DFT results

Formula, Case, Method, Result
TS of Sn-O bond scission in SnF₃-OSn(OH)₃ (SnO₂ cluster model) via acid hydrolysis by H₃O⁺ in aqueous solution, "3 further explicit waters, etchant at 1 mol/L, hydrolysis; at this point: Sn-O breaks and H transfer", ωB97M-V/SMD//B3LYP-D4, bond order (Wiberg) of the Sn–O linkage to the departing fragment 0.03; intrinsic atomic orbital partial charge on the central tin atom 2.12 e; IAO charge on the leaving O -0.91 e
SnF₃-OSi(OH)₃ (solvent: water), prior to attack on the bond marked by the dash, ωB97M-V/SMD//B3LYP-D4, bond order (Wiberg) of the Sn–O linkage to the departing fragment 0.73; intrinsic atomic orbital partial charge on the central tin atom 2.27 e; IAO charge on the leaving O -1.01 e; E_HOMO -11.766 eV; E(LUMO) (may correspond to a diffuse state) -1.070 eV
TS2 for cleavage of the Sn–O bond of the SnO₂ model cluster Sn(OH)₃-OSn(OH)₃ by H₃PO₄ in water, "no further explicit waters, etchant at 1 mol/L, a path on which the metal first binds the new group; at this point: Sn-O forms and H transfer", ωB97M-V/SMD//B3LYP-D4, bond order (Wiberg) of the Sn–O linkage to the departing fragment 0.39; intrinsic atomic orbital partial charge on the central tin atom 2.00 e; IAO charge on the leaving O -0.84 e; Wiberg bond index of the forming Sn–O bond 0.13
first transition state in the aqueous cleavage of the Sn-O bond of Sn(CH3)(OH)2-OSn(OH)2CH3 (a cluster model of a tin-oxo resist) by H2PO4⁻, "3 further explicit waters, etchant at 1 mol/L, a path on which the metal first binds the new group; at this point: Sn-O forms", ωB97M-V/SMD//B3LYP-D4, Wiberg bond index of the forming Sn–O bond 0.05
first transition state in the aqueous cleavage of the Sn-O bond of Sn(OH)3-OSi(OH)3 (a cluster model of a silicate of Sn) by H3PO4, "3 further explicit waters, etchant at 1 mol/L, a path on which the metal first binds the new group; at this point: Sn-O forms and H transfer", ωB97M-V/SMD//B3LYP-D4, bond order (Wiberg) of the Sn–O linkage to the departing fragment 0.59; intrinsic atomic orbital partial charge on the central tin atom 1.99 e; IAO charge on the leaving O -1.03 e; Wiberg bond index of the forming Sn–O bond 0.07